Simulation summary

Crystal, Symmetry, Case, Functional, Remark, Quadrupole coupling eQVzz/h of ⁷⁵As [MHz], Net spin on the atom (in its Voronoi cell) [electrons]
zinc blende GaAs, No. 216, "Si substitutional on As paired with a missing As atom, charge +1, spin 1/2, about Cs symmetry, nucleus: As with 4 Ga at 2.45 to 2.48 Å, 2.46 Å from the atom with the most spin, mean of 2 alike", PBEsol on HSE06 geometries, this charge is never the stable one, 29.7, 0.036